We ran HSE06 on r2SCAN geometries on an In atom (bonded to 5 O; 3.87 Å from the defect) at an O vacancy holding one H (charge +1; as H on metal; the missing O was bonded to 3 In; nearest metals In at 1.9 Å, In at 2.0 Å, In at 2.1 Å, In at 3.6 Å and In at 3.7 Å) in amorphous In-Zn-O with In:Zn = 5:1 (remark: such values missed their lab check, which had only other elements; a learned potential made the glass; the sign means little, as η is near 1) and found that its ¹¹⁵In quadrupole coupling C_Q (eQV_zz/h) is 130 MHz.

When La dissolved in zirconium disilicide (Cmcm, No. 63) (element-rich limits at μi = μi(pure element) or where a vacancy formation energy reaches zero, other compounds neglected) is calculated with r2SCAN (remark: this method missed its lab check), the equilibrium activation energy Q for diffusion via Si vacancies in the Zr-rich limit, measured from its lowest-energy site is 0.81 eV and the equilibrium Ea for Si-vacancy-assisted diffusion from the ground-state site, Si-rich is 3.98 eV.

We ran HSE06 on an As dangling bond backed by one each of As, Ga and In, with Se in the As position, near the interface of Al2O3 on As-terminated In0.5Ga0.5As(001) (0.9 Å deep in In0.5Ga0.5As, interface 1, top As-terminated In0.5Ga0.5As(001)/Al2O3 interface) (remark: one site in one model; not checked against measurements) and found that its passivation reaction energy (negative if exothermic) exchanging atoms with trigonal Se and grey As (Fermi level at mid-gap of In0.5Ga0.5As) is -1.07 eV.

When c-[CCH2CH2CHCCHCH2CH]* + O* → c-[CCHCH2CHCCHCH2CH]* + OH* on Pt(111) is calculated with harmonic transition-state theory on RPBE//rev-vdW-DF2, the log10 k_fwd (s⁻¹ per site, unit coverages) at 200 °C is -0.5, the log10 k_fwd (s⁻¹ per site, unit coverages) at 300 °C is 2.0, the log10 k_fwd (s⁻¹ per site, unit coverages) at 400 °C is 3.7 and the log10 of the reverse rate coefficient in s⁻¹ per surface site at 300 °C, for unit coverages of the reacting species is 1.5.

We ran DD-r2SCAN on Ti on Hf's site next to interstitial N in monoclinic HfO2 (P21/c) (net spin 0 μB at charge -1 and 1 μB at charge -2, in a metastable form at charge -2) (remark: one charge is never the lowest (negative U); such values missed their lab check) and found that its vertical transition energy for radiative electron capture, initial charge state -1 is 0.98 eV and its vertical defect-to-conduction-band transition energy, initial charge -2 is 3.19 eV.

We ran r2SCAN-D4/SMD//B3LYP-D4 on the aqueous cleavage of the Al-As bond of AlCl2(H2O)-AsH2 (a cluster model of AlAs) by OH⁻ (3 further explicit waters, etchant at 1 mol/L, hydrolysis) (remark: this method missed its lab check; the metal has fewer neighbors than in many solids, so may react far more easily than its film; the metal may hold too few waters; ωB97M-V's barriers on metals are below measured ones) and found that its overall free-energy barrier ΔG‡ (25 °C, largest climb from the reactants or any earlier minimum) is 34.8 kJ mol⁻¹ and its log10 of the pseudo-first-order Eyring rate constant per bond in s⁻¹ at 25 °C and 1 mol/L etchant is 6.7.

We ran ωB97M-V/SMD//B3LYP-D4 with no outer waters and a literature proton hydration energy on the aqueous equilibrium [Sr(C6H5O2)(H2O)7]⁺ ⇌ [Sr(C6H4O2)(H2O)6] + H2O + H⁺ (ligand, in any protonation state: catecholate) (remark: this method missed its lab check; the method's mean absolute error on like measurements is 4.1 log units) and found that its acidity constant pK_a at 25 °C is 10.5 and its standard Gibbs free energy change for the reaction at 25 °C is 59.9 kJ mol⁻¹.

We ran PBEsol on wz-AlN:Ga,Y with 16.7% Ga and 16.7% Y as percentages of all cation sites (zero stress, single Al32Ga8Y8N48 SQS, homogeneous polarization switching via the nonpolar h-BN-like phase) (remark: not checked against measurements) and found that its energy barrier to polarisation reversal, ΔEb is 220.0 meV per formula unit and its energy of the switched state referenced to the as-built state, dopants staying on the same sites is 1.1 meV per formula unit.

We ran HSE06 on a complex of substitutional Ti on the Hf site and substitutional F on the O site in ordered Hf0.5Zr0.5O2 (Pc, No. 7) (polar orthorhombic phase, Hf and Zr in alternate (001) planes, charge -1, spin 1, on the O site with 2 Hf and 1 Zr at a mean 2.11 Å, about C1 symmetry, nucleus: O with 2 Zr at 2.11 to 2.18 Å, 1 Ti at 2.16 Å and 1 Hf at 2.17 Å, 2.16 Å from the atom with the most spin) and found that its p contribution to the site's PAW-sphere spin magnetisation is 0.001 electrons.

We ran LAK on r2SCAN geometries on an O atom (bonded to 3 Ga at 1.86 to 1.94 Å) (the higher in coupling of 2 such) in amorphous form of Ga2O3 (pristine, quenched model 6) (remark: such values missed their lab check; a learned potential made the glass) and found that its ¹⁷O quadrupole coupling C_Q (eQV_zz/h) is 5.78 MHz.

We ran r2SCAN on Cr diffusing interstitially in columbium carbide (Fm-3m, No. 225) and found that its Bader charge on Cr in the most stable configuration is 0.81 e, its magnetic moment of Cr in the lowest-energy state is 0.7 Bohr magnetons, its relaxation volume in the lowest-energy state is 17.9 Å3, its shortest Cr–C interatomic distance in the most stable configuration is 1.92 Å and its shortest Cr–Nb interatomic distance in the most stable configuration is 2.33 Å.

When ZrN(100) slab, initially bare, with H surface coverage of 7.2 atoms per square nanometre (surface area of 0.84 nm² per cell) is calculated with r2SCAN+rVV10 (remark: a rebuilt layer, which a real surface needn't reach), the total number of ruptured back bonds in the cell is 1.